r2SCAN gives Hf2NbPt in P4/mmm a states at the Fermi level of 0.78 per eV per atom. r2SCAN predicts that ZrNb2Sn in Cmcm has a states at the Fermi level of 0.80 per eV per atom. r2SCAN gives In9Zn4La11 in Cmmm, orthorhombic a states at the Fermi level of 0.58 per eV per atom. r2SCAN gives Sc12Co5Al in Immm a states at the Fermi level of 0.74 per eV per atom. r2SCAN predicts that ZnAgSr2 in Amm2, orthorhombic has a states at the Fermi level of 0.67 per eV per atom. r2SCAN predicts that Ag6La2Ca in P6/mmm, hexagonal has a states at the Fermi level of 0.76 per eV per atom. r2SCAN gives AlNiCoMg in F-43m, cubic a states at the Fermi level of 0.28 per eV per atom. r2SCAN gives Au2ScSi in Cmcm, orthorhombic a states at the Fermi level of 0.35 per eV per atom.